DFT results

Task: estimate the LDA+U result for the (100) surface of VBiO3 (Pnma) (11.2 Å film).
Answer: maximum atom-resolved spin moment 1.857 Bohr magnetons

Q: What does PBEsol give for Ti2NbRu3(110) surface (P4/mmm, tetragonal) (film thickness 8.7 Å)?
A: The surface energy is 2.62 J/m^2.

Task: estimate the PBEsol result for VW3CN3 (P3m1, trigonal) (remark: without LO-TO splitting).
Answer: highest optical phonon frequency at Γ 704 cm⁻¹

Task: estimate the r2SCAN result for O substituting for P (site 3 of 3) in In4P2AsSb (Pmm2) (1 in 8) (remark: doubtful: the moment doesn't fit the electron count, so bands are partly filled on this k-mesh).
Answer: net spin magnetic moment per cell 0.556 Bohr magnetons and maximum atom-resolved spin moment 0.025 Bohr magnetons

Task: estimate the TPSS result for AlB2-type NbB2.
Answer: DOS within ~0.4 eV of E_F 0.334 states/eV per atom

Task: estimate the vdW-DF3-opt1 result for Y4CoCu3 (Pmm2, orthorhombic).
Answer: DOS within ~0.4 eV of E_F 0.847 states/eV per atom

Q: What does PBEsol give for WTi2O6(10-10) surface (P-31m, trigonal) (film thickness 8.6 Å)?
A: The surface energy is 1.43 J/m^2.

Task: estimate the PET-OMat-S (machine-learned potential) result for Ge7Sb (R3m, rhombohedral).
Answer: formation energy 0.28 eV per atom

Q: What does r2SCAN give for ordered Ga0.8Al0.2Sb(100) surface (I-4m2, tetragonal) (film thickness 6.5 Å)?
A: The CBM depth below vacuum is 4.62 eV.

Q: What does r2SCAN give for UTcC2(001) surface (Pnma, orthorhombic) (film thickness 5.5 Å)?
A: The surface energy is 2.74 J/m^2.

Q: What does HSE06 give for BiFeO3 (R-3c, rhombohedral) (remark: doubtful: it includes the strain energy of another functional's geometry)?
A: The formation energy is -1.34 eV per atom.

Task: estimate the PET-MAD-S 1.6 (machine-learned potential) result for V4MoIr5 (P4/mmm, tetragonal).
Answer: formation energy -0.50 eV per atom